{"compound": "CoMnS2", "space_group": "P-3m1", "method": "r2SCAN+rVV10", "net moment [μB per atom]": 0.00}